Simulation summary

Crystal & Symmetry & System & Theory & Remark & Result \\
\hline
BaCu2Sn & R-3m & at the lattice parameters of BaAu2Sn & r2SCAN+SOC & - & density of states within about 0.2 eV of the Fermi level 0.303 states/eV per atom; mean Fermi velocity 6.425 10⁵ m/s \\
MgZnAl & Cmcm & - & DFT-LDA & - & density of states within about 0.2 eV of the Fermi level 0.340 states/eV per atom \\
SrNb2Si2C & P4/mmm & - & DFT (PBEsol) & - & density of states within about 0.2 eV of the Fermi level 0.506 states/eV per atom; shear modulus (Hill average) 83.17 GPa; Young's modulus (Hill average) 207.6 GPa; elastic constant C11 305.9 GPa; elastic constant C12 90.87 GPa; elastic constant C13 65.42 GPa \\
Ni2Al & Cmc2_1 & at 2.5 GPa & r2SCAN+rVV10 & - & density of states within about 0.2 eV of the Fermi level 0.704 states/eV per atom \\
HfPtNiIn & F-43m & - & DFT (PBEsol) & - & density of states within about 0.2 eV of the Fermi level 0.628 states/eV per atom; mean Fermi velocity 4.539 10⁵ m/s; shear modulus (Hill average) 39.44 GPa; Young's modulus (Hill average) 110.1 GPa; elastic constant C11 195.3 GPa; elastic constant C12 166.4 GPa \\
Au6BSn2 & Fm-3m & at the lattice parameters of Ni6BSn2 & DFT (PBEsol) & doubtful & density of states within about 0.2 eV of the Fermi level 0.319 states/eV per atom \\
La2IrNi2 & Immm & - & HSE06 hybrid DFT & - & density of states within about 0.2 eV of the Fermi level 0.475 states/eV per atom \\
LaAuSi2 & R-3m & on the lattice of LaRhSi2 & vdW-DF3-opt1 & - & density of states within about 0.2 eV of the Fermi level 0.178 states/eV per atom; mean Fermi velocity 5.128 10⁵ m/s \\
dhcp gold & - & initial symmetry P63/mmc & rSCAN & - & density of states within about 0.2 eV of the Fermi level 0.274 states/eV per atom \\
Hf3Cu & P4/mmm & - & HSE06 hybrid DFT & - & density of states within about 0.2 eV of the Fermi level 0.577 states/eV per atom; mean Fermi velocity 2.911 10⁵ m/s; shear modulus (Hill average) 59.38 GPa; Young's modulus (Hill average) 151.6 GPa; elastic constant C11 196.2 GPa; elastic constant C12 63.07 GPa \\
Mo2Nb2CN3 & Pmm2 & - & SCAN & - & density of states within about 0.2 eV of the Fermi level 0.261 states/eV per atom \\
VMoN & Imma & at the lattice parameters of TiMoN & HSE06 hybrid DFT & - & density of states within about 0.2 eV of the Fermi level 0.351 states/eV per atom \\
CaLaAuCu & P3m1 & - & optPBE-vdW & - & density of states within about 0.2 eV of the Fermi level 0.948 states/eV per atom; mean Fermi velocity 2.651 10⁵ m/s \\
RePt3 & I4/mmm & - & HSE06 hybrid DFT & - & density of states within about 0.2 eV of the Fermi level 0.492 states/eV per atom; mean Fermi velocity 6.849 10⁵ m/s; shear modulus (Hill average) 156.2 GPa; Young's modulus (Hill average) 404.8 GPa; elastic constant C11 478.4 GPa; elastic constant C12 266.9 GPa \\
Ba2RuZnO6 & Fm-3m & uniaxial [111] strain of -1% & DFT-LDA & not the ground state & density of states within about 0.2 eV of the Fermi level 0.601 states/eV per atom; spin polarisation near the Fermi level 63.40 %; largest spin moment on one atom 1.050 μB \\
YNiHgGe2 & I-4m2 & - & SCAN & - & density of states within about 0.2 eV of the Fermi level 0.247 states/eV per atom \\
W2AlC & P63/mmc & -2.25% biaxial strain in the (10-10) plane, other dimensions held & HSE12s & - & density of states within about 0.2 eV of the Fermi level 0.411 states/eV per atom; energy relative to the unstrained cell 25.18 meV/atom; mean in-plane stress, positive in tension -14.70 GPa \\
AgIn & Cmcm & - & DFT (PBEsol) & - & density of states within about 0.2 eV of the Fermi level 0.317 states/eV per atom; Drude plasma energy (mean over directions) 7.669 eV; resistivity times mean free path, ρλ (mean over directions) 10.50 10⁻¹⁶ Ω m² \\
Y3RhIn2Al3 & P-62m & - & DFT (PBEsol) & doubtful & density of states within about 0.2 eV of the Fermi level 0.417 states/eV per atom \\
Mg3Au2Cu & Cmmm & at the lattice parameters of Mg3Ir2Cu & r2SCAN+rVV10 & - & density of states within about 0.2 eV of the Fermi level 0.249 states/eV per atom \\
Sc2ZnPd & Fm-3m & - & SCAN & - & density of states within about 0.2 eV of the Fermi level 0.567 states/eV per atom; mean Fermi velocity 5.488 10⁵ m/s \\
W2Ru3Al & P4/mmm & - & HSE12s+SOC & - & density of states within about 0.2 eV of the Fermi level 0.680 states/eV per atom \\
Au3Si & Pm-3m & - & r2SCAN meta-GGA & - & density of states within about 0.2 eV of the Fermi level 0.340 states/eV per atom; mean Fermi velocity 8.807 10⁵ m/s; Drude plasma energy (mean over directions) 6.776 eV; resistivity times mean free path, ρλ (mean over directions) 10.33 10⁻¹⁶ Ω m² \\
Ti4PdAg3 & P4/mmm & at the lattice parameters of Sc4PdAg3 & MS2 & - & density of states within about 0.2 eV of the Fermi level 0.864 states/eV per atom; spin polarisation near the Fermi level 8.05 %; largest spin moment on one atom 1.122 μB \\